crystal, case, method, remark, enthalpy relative to the separated reactants at 298 K [kJ/mol]
post-reaction complex of the abstraction PtF6 + H → PtF5 + HF in the gas phase, total electron spin 1/2, PW6B95-D3(BJ)//ωB97X-D3(BJ), not checked against measurements; strong spin-orbit coupling is left out, -455.6
product complex for the gas-phase protonolysis reaction Rh(CH2CHCH2)(CO)2 + HCOOH → Rh(HCOO)(CO)2 + CH3CHCH2, spin singlet, PBE0-D3(BJ)//ωB97X-D3(BJ), not checked against measurements, -44.5
gas-phase encounter complex of MoCl5 and SiF(OSiH3)3 leading to MoCl4F and SiCl(OSiH3)3, doublet; second reactant: a molecular model of a fluoride; surface modeled: silica, r2SCAN-D4//ωB97X-D3(BJ), not checked against measurements, -33.6
intermediate of the gas-phase ligand exchange Cu(iPr-amd) + SiH3N(CH3)2 → Cu(N(CH3)2) + SiH3N(C(CH3)(NCH(CH3)2))(CH(CH3)2), "singlet, with both the old and the new bonds; iPr-amd: N,N'-diisopropylacetamidinate", r2SCAN-D4//ωB97X-D3(BJ), not checked against measurements, -121.9
the reactant complex of the gas-phase abstraction Ir(acac)(cod) + OH → Ir(cyclo[CH2CH2CHCHCH2CHCHCH])(acac) + H2O, "doublet; acac: acetylacetonate, cod: 1,5-cyclooctadiene", ωB97M-V//ωB97X-D3(BJ), not checked against measurements, -140.8
intermediate of the gas-phase silylation Ir(acac)(CO)2 + Si2H6 → Ir(SiH3)(CO)2 + SiH3OC(CH3)(CHC(CH3)(O)), "singlet, whose only reacting bonds are the old Ir-O and the new Ir-Si; acac: acetylacetonate", ωB97M-V//ωB97X-D3(BJ), not checked against measurements, -80.2
pre-reaction complex of the gas-phase ligand exchange AlF3 + SiH2I2 → AlF2I + SiH2FI, spin singlet, r2SCAN-D4//ωB97X-D3(BJ), not checked against measurements, -57.9
product adduct in the gas-phase ligand-exchange reaction of AlCl3 with Zn(C2H5)2 to give Al(C2H5)Cl2 and Zn(C2H5)Cl, spin singlet, PBE0-D3(BJ)//ωB97X-D3(BJ), not checked against measurements, -142.5
"reactant-side complex (gas-phase addition, MoOCl3 + H2O → Mo(OH)2Cl3)", total electron spin 1/2, ωB97M-V//ωB97X-D3(BJ), not checked against measurements, -91.2
encounter complex in the gas-phase protolytic reaction of InCl3 with HCOOH yielding In(HCOO)Cl2 and HCl, spin singlet, PW6B95-D3(BJ)//ωB97X-D3(BJ), not checked against measurements, -89.5
reactant complex of the gas-phase reaction Hf(CH3O)3Cp + SiH3OH → Hf(OSiH3)(CH3O)3 + CpH, "singlet; second reactant: a molecular model of a lone silanol, in its smallest model; surface modeled: silica", ωB97M-V//ωB97X-D3(BJ), not checked against measurements, -54.4
reactant adduct of the vapor-phase abstraction step GaF3 + SiH3 → GaF2 + SiH3F, total electron spin 1/2, PBE0-D3(BJ)//ωB97X-D3(BJ), not checked against measurements, -51.7
pre-reaction complex of the gas-phase ligand exchange Al(C2H5)3 + SiH2Cl2 → Al(C2H5)2Cl + SiH2ClCH2CH3, spin singlet, PBE0-D3(BJ)//ωB97X-D3(BJ), not checked against measurements, -27.3
the reactant complex of the gas-phase protolysis Cu(Me-amd) + N2H4 → Cu(NH2NH) + HMe-amd, "singlet; HMe-amd: N,N'-dimethylacetamidine, Me-amd: N,N'-dimethylacetamidinate", ωB97M-V//ωB97X-D3(BJ), not checked against measurements, -128.7
reactant complex of the gas-phase protolysis WH2Cp2 + HCl → WH2CpCl + CpH, spin singlet, r2SCAN-D4//ωB97X-D3(BJ), not checked against measurements, -37.5
"reactant-side complex (gas-phase addition, WO2Cl2 + CH3OH → WO(CH3O)(OH)Cl2)", spin singlet, PBE0-D3(BJ)//ωB97X-D3(BJ), not checked against measurements, -47.9
the reactant complex of the gas-phase reaction WCl5 + cyclo[OSiH2OSiH2OSiH2] → W(OSiH2OSiH2OSiH2Cl)Cl4, doublet; second reactant: a molecular model of a siloxane ring of three Si; surface modeled: silica, PW6B95-D3(BJ)//ωB97X-D3(BJ), not checked against measurements; strong spin-orbit coupling is left out, -54.9
encounter complex in the gas-phase protolytic reaction of Al(C2H5)3 with N2H4 yielding Al(NH2NH)(C2H5)2 and C2H6, spin singlet, r2SCAN-D4//ωB97X-D3(BJ), not checked against measurements, -109.3
reactant complex of the gas-phase reaction HfCp2Cl2 + Si(OH)(CH3)(OSiH3)2 → Hf(OSi(CH3)(OSiH3)2)Cp2Cl + HCl, singlet; second reactant: a molecular model of a silanol beside a methyl; surface modeled: a low-k organosilicate, ωB97M-V//ωB97X-D3(BJ), not checked against measurements, -43.4
the reactant complex of the gas-phase ligand exchange Rh(acac)(cod) + Zn(C2H5)2 → Rh(C2H5)(cod) + Zn(C2H5)(acac), "singlet; acac: acetylacetonate, cod: 1,5-cyclooctadiene", PBE0-D3(BJ)//ωB97X-D3(BJ), not checked against measurements, -37.0
"reaction intermediate of ScBr3 + Al(CH3)2Cl → ScBr2Cl + Al(CH3)2Br (ligand exchange, gas phase)", "in the singlet state, with the new bonds and those yet to be cleaved", ωB97M-V//ωB97X-D3(BJ), not checked against measurements, -162.8
reactant complex of the gas-phase abstraction Ir(acac)(CO)2 + H → Ir(CH3C(O)CHC(CH2)O)(CO)2 + H2, doublet; acac: acetylacetonate, r2SCAN-D4//ωB97X-D3(BJ), not checked against measurements, -124.3
reactant complex of the gas-phase protolysis Ir(EtCp)(chd) + HCOOH → Ir(HCOO)(chd) + EtCpH, "singlet; EtCpH: 1-ethylcyclopentadiene, chd: 1,3-cyclohexadiene", PW6B95-D3(BJ)//ωB97X-D3(BJ), not checked against measurements, -27.8
the product complex of the gas-phase ligand exchange TaF5 + AlI3 → TaF4I + AlFI2, singlet, r2SCAN-D4//ωB97X-D3(BJ), not checked against measurements, -123.8
reactant complex of the gas-phase reaction Al(CH3CH(CH3)O)(CH3)2 + cyclo[OSiH2OSiH2] → Al(OSiH2OSiH2CH3)(CH3CH(CH3)O)(CH3), singlet; second reactant: a molecular model of a siloxane ring of two Si; surface modeled: silica, PW6B95-D3(BJ)//ωB97X-D3(BJ), not checked against measurements, -79.6
the product complex of the gas-phase reaction H2O + Si(OCH3)(OSiH3)3 → CH3OH + Si(OH)(OSiH3)3, singlet; second reactant: a molecular model of a methoxy group; surface modeled: silica, ωB97M-V//ωB97X-D3(BJ), not checked against measurements, -26.8
the reactant complex of the gas-phase ligand exchange ScBr3 + Al(CH3)2Cl → ScBr2Cl + Al(CH3)2Br, singlet, PW6B95-D3(BJ)//ωB97X-D3(BJ), not checked against measurements, -128.9
product complex of the gas-phase protolysis CoCp2 + CH3OH → Co(CH3O)Cp + CpH, total electron spin 1/2, r2SCAN-D4//ωB97X-D3(BJ), not checked against measurements, 29.9
reactant complex of the gas-phase oxidative addition Ru(cod)(CO)2 + NH3 → RuH(NH2)(cod)(CO)2, "singlet; cod: 1,5-cyclooctadiene", ωB97M-V//ωB97X-D3(BJ), not checked against measurements, -78.0
pre-reaction complex of the gas-phase ligand exchange NbI5 + AlCl3 → NbClI4 + AlCl2I, spin singlet, PW6B95-D3(BJ)//ωB97X-D3(BJ), not checked against measurements, -69.8
reactant complex of the gas-phase reaction Al(CH3CH(CH3)O)(CH3)2 + Si(OH)3(Si(OH)3) → Al(Si(OH)3)(CH3)2 + Si(OH)3(OCH(CH3)2), "singlet; second reactant: a molecular model of an oxygen vacancy, which is an Si-Si bond; surface modeled: silica", r2SCAN-D4//ωB97X-D3(BJ), not checked against measurements, -121.5
reactant complex of the gas-phase oxidative addition Ru(chd)(CO)2 + NH3 → RuH(NH2)(chd)(CO)2, "singlet; chd: 1,3-cyclohexadiene", PBE0-D3(BJ)//ωB97X-D3(BJ), not checked against measurements, -96.1